Calculated properties

ωB97M-V/SMD//B3LYP-D4 predicts that the second intermediate in the aqueous cleavage of the Si-O bond of Si(OH)3-OH by water (4 further explicit waters, in pure water, associative path; at this point: adduct) has a Si(central)–O(leaving) Wiberg index of 0.39, an IAO charge on the central Si atom of 1.88 e and an IAO partial charge of the leaving oxygen atom of -0.72 e.

PBE0-D3(BJ)/SMD//B3LYP-D4 gives the tin-oxo resist model compound Sn(CH3)2(OH)-OSn(OH)2CH3 undergoing Sn–O cleavage by HCl in aqueous medium (explicit solvation by 3 extra waters, 1 molar etchant in preassociated form, bond from metal to entering group formed first) (remark: this method missed its lab check; the vibrations don't confirm a saddle; a lower path may exist; the metal has fewer neighbors than in many solids, so may react far more easily than its film; the metal may hold too few waters; ωB97M-V's barriers on metals are below measured ones; forms with a further bridge, which can be much lower, were left out) a largest free energy barrier at 25 °C measured from the reactants or any preceding minimum of 19.9 kJ mol⁻¹ and a log10 k (Eyring, per bond, k in s⁻¹, 25 °C, 1 M preassociated etchant) of 9.3.

LAK on r2SCAN geometries predicts that an O atom (of a hydroxyl; neighbours In at 2.20 Å (which has 6 O), In at 2.22 Å (6 O); H at 0.974 Å; 0.97 Å from the defect) at interstitial H (charge +1; as a hydroxyl; nearest metals Ga at 2.6 Å, In at 2.7 Å, In at 2.7 Å, Zn at 3.2 Å and Ga at 3.2 Å) in amorphous 2:3:1 indium-gallium-zinc oxide (remark: such values missed their lab check; a learned potential made the glass; includes a lasting rearrangement of the glass; the sign means little, as η is near 1) has a nuclear quadrupole coupling constant C_Q of ¹⁷O of -6.23 MHz and an electric-field-gradient (EFG) asymmetry η of 0.81.

LAK on r2SCAN geometries gives an O atom (bonded to 2 Ga and 1 Zn; 3.57 Å from the defect) at an O vacancy (charge +2; the missing O was bonded to 1 In, 2 Ga and 1 Zn; nearest metals Ga at 1.9 Å, Zn at 2.2 Å, In at 2.3 Å, Ga at 2.4 Å and Ga at 3.5 Å) in amorphous 1:4:1 indium-gallium-zinc oxide (remark: such values missed their lab check; a learned potential made the glass; includes a lasting rearrangement of the glass) a nuclear quadrupole coupling constant C_Q of ¹⁷O of 3.63 MHz.

a mean-field microkinetic model on optB88-vdW//rev-vdW-DF2 (worse than guessing on published processes) gives thermal ALD of ZrAl3 on Al-terminated D023-ZrAl3(110) from ZrCpCl3, then Al(C2H5)3 (doses: 10 Pa for 2 s then 100 Pa for 10 s, with 5 s purges) (remark: this model missed its lab check; the model has no sink for the precursor's carbon, so any that stays limits growth; no growth of ZrAl3, with solid C favoured; that may be false, as this functional puts deposition too far uphill) a net number of Al atoms deposited per unit area per cycle at 200 °C of 0.00 atoms/nm² and a net number of Zr atoms deposited per unit area per cycle at 200 °C of 0.00 atoms/nm².

PBE0-D3(BJ)//ωB97X-D3(BJ) predicts that the product complex of the gas-phase abstraction Co(acac)2 + OH → Co(CH3C(O)CHC(CH2)O)(acac) + H2O (quintet; acac: acetylacetonate) (remark: not checked against measurements) has a ΔH(298 K) relative to separated reactants of -121.8 kJ mol⁻¹.

HSE06 predicts that a B-on-C substitution next to a C vacancy defect in 4H-silicon carbide (kk configuration on C sites, total magnetic moment 0 μ_B for q = +1 and 1 μ_B for q = 0) (remark: such energies were too low in their lab check) has a vertical optical emission energy, conduction band to defect, charge +1 before capture of 0.61 eV, a vertical photoionization energy for electron emission from charge state 0 of 1.85 eV, an Eem for hole capture at q = 0 (vertical, if radiative) of 1.29 eV and a vertical optical ionization energy, hole to the valence band, initial charge state +1 of 2.53 eV.

r2SCAN ΔSCF predicts that an In atom (neighbours O at 2.06, 2.13, 2.13, 2.18, 2.22 and 2.30 Å; nearest metal In at 3.16 Å) in amorphous In-Ga oxide (In:Ga = 2:1) (defect-free, quenched sample 7) (remark: not checked against measurements; a learned potential made the glass) has an indium 3d core-level binding energy minus its mean value in the film without defects of -0.28 eV.

r2SCAN+rVV10//rev-vdW-DF2 predicts that AlHI2(ads) → AlI2(ads) + H(ads) on Al-terminated Ni2Al3(10-11) (remark: the same calculation in rev-vdW-DF2 missed its lab check) has an activation energy from the adsorbed reactant of 0.60 eV and an ETS − E(gas-phase reactant) of -2.22 eV.

binary-encounter-Bethe (BEB) theory on G0W0 levels//ωB97X-D3(BJ) predicts that gaseous CrOCl4 (name: tetrachlorooxochromium) (remark: not checked against measurements; spin-contaminated) has a maximum total electron ionization cross section σ_max of 18.0 Å² and an incident electron energy at maximum ionization cross section of 76 eV.

PBE0-D3(BJ) on r2SCAN+rVV10 geometries predicts that the reaction Ga-O + H2O → Ga-OH + H-O of one molecule with one Ga-O bond in amorphous InGaZnO4 (lowest found in a search over such bonds) (remark: the same calculation in r2SCAN+rVV10 missed its lab check on reaction energies; a learned potential made the glass; the search is unsure in glasses with a metal; the attacked bond doesn't fully break) has an E(product) − E(empty glass) − E(free molecule) of -0.57 eV.

r2SCAN on HSE06 geometries gives an Al-on-Hf substitution next to a Ti-on-Hf substitution in ordered Hf0.5Zr0.5O2 (Pc) (polar orthorhombic phase, Hf and Zr in alternate (001) planes, charge -2, spin 1/2, about C1 symmetry, nucleus: Ti with 6 O at 1.98 to 2.19 Å, part of the defect and with the most spin) (remark: transition-metal guests' couplings missed their lab check; much of the isotropic part may be the PAW potential's error; the orbital term is left out, and may be large; in a test radical the isotropic part was over 25% off the all-electron value) a ⁴⁷Ti isotropic hyperfine coupling constant of 19.7 MHz.

ωB97M-V//ωB97X-D3(BJ) gives the reaction of InHF2 with H2 to form InH2F and HF in the gas phase an enthalpy of reaction at 298 K of 42.4 kJ mol⁻¹, a Gibbs free energy of reaction at 100 °C and 1 bar of 36.2 kJ mol⁻¹, a Gibbs free energy of reaction at 200 °C and 1 bar of 34.7 kJ mol⁻¹, a Gibbs free energy of reaction at 300 °C and 1 bar of 33.4 kJ mol⁻¹ and a Gibbs free energy of reaction at 400 °C and 1 bar of 32.2 kJ mol⁻¹.

r2SCAN ΔSCF on r2SCAN+rVV10 geometries gives a Si atom (in H4Si2; bonded to 2 H and Si, and to O of the surface; one of 2 alike) of reacted Si2H6 (split into H4Si2 (on O and Zn) and 2 × H (on Zn)) on adsorbate-free wurtzite-type ZnO(10-10) (adsorption density 0.75 nm⁻²) (remark: not checked against measurements; other products may be lower) a ΔEB(Si 2p3/2) relative to Si coordinated by 3 H and one Si in Si2H6 gas of -0.16 eV, an initial-state contribution to the Si 2p3/2 core-level shift relative to Si bonded to 3 H and Si in gas-phase Si2H6 of 1.45 eV and a final-state contribution to the Si 2p3/2 core-level shift relative to Si bonded to 3 H and Si in gas-phase Si2H6 of -1.61 eV.

LAK on r2SCAN geometries predicts that an O atom (bonded to 3 Ga; 2.21 Å from the defect) at an O vacancy with two H 3.9 and 4.1 Å away (charge 0; as two H on metals; the missing O was bonded to 3 Ga; the metals nearest to the vacant site are Ga at 2.1 Å, Ga at 2.1 Å, Ga at 2.8 Å, Ga at 2.9 Å and Ga at 2.9 Å) in a-In-Ga-O (cation ratio In:Ga = 1:5) (remark: such values missed their lab check; a learned potential made the glass; includes a lasting rearrangement of the glass) has a nuclear quadrupole coupling constant C_Q of ¹⁷O of -3.54 MHz.

PW6B95-D3(BJ)//ωB97X-D3(BJ) (ωB97X-V for some structures) gives the gas-phase ligand exchange MoF5 + SiH3N(CH3)2 → Mo(N(CH3)2)F4 + SiH3F (remark: not checked against measurements) a H(TS) − H(separated reactants) at 298 K on the doublet (S = 1/2) surface of -65.5 kJ mol⁻¹.

PBEsol predicts that LaCu2Si2 (I4/mmm) has a unit cell dimension a of 4.1073 Å and a unit cell dimension c of 9.8252 Å. When it is measured, a = 4.152, c = 9.932 Å (ThCr2Si2 type, powder, 300 K, X-ray diffraction).

r2SCAN gives interstitial P in orthorhombic nickel monosilicide (Pnma) (other low-lying configuration, P substitutes for a kicked-out Ni, 3 Ni and 4 Si nearest neighbours, Ni sublattice distorted, 0.54 Å off nearest ideal Ni site) (remark: rough, from a coarse k-mesh) a relaxation volume ΔV_rel of 17.8 Å3.

HSE06 gives an Ag-on-Ti substitution in tetragonal strontium titanate (charge -1, spin 1, about C1 symmetry, nucleus: Ti with 6 O at 1.88 to 2.05 Å, 3.93 Å from the atom with the most spin, mean of 2 alike) (remark: hardly checked against measurements for such a metal; some of the distortion may be the host's own) a ⁴⁷Ti isotropic hyperfine coupling constant of -4.78 MHz and a ⁴⁷Ti anisotropic hyperfine coupling b (A∥ = a + 2b) of -1.08 MHz.

LAK on r2SCAN geometries predicts that heavily doped ZnSe (F-43m) with 3.12% substitution of Se by As ([As] = 6.9×10²⁰ cm⁻³) (neutral dopants in a periodic supercell, undoped r2SCAN lattice parameters, without SOC) (remark: not checked against measurements; the mass is rough, as the band is strongly mixed) has a band velocity renormalization v/v_undoped at the Fermi surface (corrected for Brillouin-zone folding) of 0.96.

RPBE + defect scattering theory gives Sb on Si's site near Si on Co's site in cubic cobalt disilicide (Fm-3m) (remark: not checked against measurements; probably only metastable against splitting into two defects) a residual resistivity per atomic percent in the dilute limit of 9.01 μΩ cm per at.%.

r2SCAN+rVV10 gives the band of the wag of CH2 bonded to C and Ir (mixed with the rock of CH3 bonded to C; 2 modes per cell) at the reacting site after the step ZnEt* → Zn* + Et* (earlier: ZnEt2 dissociates at its bond to Et) on clean Ir(111) (cell area 1.0 nm²) (remark: noisy force constants; the product may have lower forms) a relative contribution of the named vibration to the band of 60 %.

LAK on r2SCAN geometries gives Se-doped GaAlAs2 (P-4m2, 1.4×10²¹ cm⁻³, 6.25% of As sites substituted) (ordered alloy supercell, periodic charge-neutral doping, pristine r2SCAN lattice constants, SOC not included) (remark: the same calculation in HSE06 missed its lab check) a calculated bandgap shift upon doping, measured between the host-like band edges of 0.009 eV.

r2SCAN+rVV10 gives the reaction Zn-O + H2O → Zn-OH + H-O of one molecule with one Zn-O bond in ZnSnO3 with an amorphous structure (for cleavage of one typical Zn–O bond of length 2.06 Å, Zn center bound to 5 O, departing O bound to 2 Sn and 2 Zn, angles at O of 104°, 109° and 110° to the bond) (remark: a learned potential made the glass) a calculated zone-centre energy gap of the cell prior to the molecule's arrival of 1.24 eV, a calculated band gap Eg of the simulation cell (Γ point, pre-reactive complex) of 0.92 eV and a calculated zone-center band gap of the reacted supercell of 0.98 eV.

r2SCAN predicts that an In atom (bonded to 6 O; to 7 O without the defect; 2.45 Å from the defect) at an O vacancy (charge +2; the missing O was bonded to 2 In and 2 Ga; nearest metals In at 2.0 Å, Ga at 2.3 Å, Ga at 2.4 Å, In at 2.5 Å and In at 3.5 Å) in a-In-Ga-O (cation ratio In:Ga = 1:2) (remark: not checked against measurements; a learned potential made the glass; without the cell's charged background, about 0.2 eV higher per unit of positive charge; with the core hole its sign may differ) has a ΔEB(In 1s, initial state) with respect to the pristine-film In average of 0.14 eV and a ΔEB(In 1s, initial state) with respect to the same site in the defect-free cell of 0.16 eV.

RPBE//r2SCAN+rVV10 predicts that the reaction O-H* + O-Pd(acac)* → (O)2Pd* + Hacac (later ligand exchange; following O-H* + Pd(acac)2 → O-Pd(acac)* + Hacac; the grafted Pd is bonded to one O and one OH of the surface) on amorphous SiO2 with 4.1 OH per nm² (1.45 nm² cell) (remark: r2SCAN+rVV10 missed its lab check on barriers; may be largely strain; one patch of a glass that a learned potential made; the path ends above the lowest product, and the step's own rise may be far lower) has an overall barrier Eb (biggest climb from any state to a downstream state, up to and including desorption) of 2.25 eV.

r2SCAN+rVV10 predicts that an unsupported (-111) nanosheet comprising 6 cationic layers of m-Hf0.5Zr0.5O2 (P21/c) (Hf and Zr alternating plane by plane, bare surfaces, 2 Dy on Hf sites and 1 O vacancy per 44 Å² lateral cell, dopants in the middle layers) (remark: not checked against measurements) has an E_sol(Dy) per Dy, bixbyite Dy2O3 absorbed, monoclinic HfO2 expelled of 0.728 eV per Dy and a magnitude of the change in the vacuum-level step ΔE_vac due to doping of 0.16 eV.

r2SCAN with semicore states predicts that a Ga atom (bonded to 5 O at 1.89 to 2.01 Å) in glassy Ga2O3 (undefected host, quenched structure no. 5) (remark: such values missed their lab check; a learned potential made the glass) has a C_Q (e²qQ/h) of ⁷¹Ga of 6.7 MHz.

one-shot HSE06 on r2SCAN+rVV10 orbitals and geometries gives a free-standing HfO2 slab (parent phase: polar orthorhombic Pca21, orientation: (101), cation layers: 8) (polar axis ∥ c, double-sided HCl adsorption at 3 per 36 Å² per face) (remark: not checked against measurements; it may have no barrier to the lower form; sensitive to the arrangement of H; only metastable; the k-mesh can miss a band edge) an electron affinity of the P+ face measured from the bulk EC of 3.15 eV and an EA (bulk band edge, negative polar face) of 3.74 eV.

PBEsol gives Ta randomly substituted for Ru in hexagonal ruthenium (P6_3/mmc) (3.1 defects per 100 lattice sites) a minimum interatomic distance r_min for Ta-Ta pairs of 2.78 Å, a shortest Ta–Ru distance of 2.58 Å and a minimum interatomic distance r_min for Ru-Ru pairs of 2.58 Å.

harmonic transition-state theory on r2SCAN+rVV10//rev-vdW-DF2 gives the reaction Si3H8* → SiH3SiH2* + SiH3* on Si-terminated C54-TiSi2(111) precovered with 3.7 N(CH3)2 per nm² (1.36 nm² cell) (remark: the same calculation in rev-vdW-DF2 missed its lab check on clean surfaces' barriers; the layer rearranges into a higher form than its reference, and a lower one may exist; a lower path, on which other bonds change too, may exist; any barrier to entering the layer is left out) a base-10 logarithm of the reaction probability per incident gas molecule at 300 °C, if not blocked by the layer of -15.7.

PBE0-D3(BJ) on r2SCAN+rVV10 geometries gives the reaction La-O + NH3 → La-NH2 + H-O of one molecule with one La-O bond in La2Si2O7 with an amorphous structure (single representative site, r(La–O) = 2.43 Å, 8 O on the attacked La, 1 Si + 2 La on the leaving O, angles to the bond 108°/157°) (remark: a learned potential made the glass) a calculated zone-centre energy gap of the cell prior to the molecule's arrival of 6.59 eV, a calculated band gap Eg of the simulation cell (Γ point, pre-reactive complex) of 6.64 eV and a calculated zone-center band gap of the reacted supercell of 6.50 eV.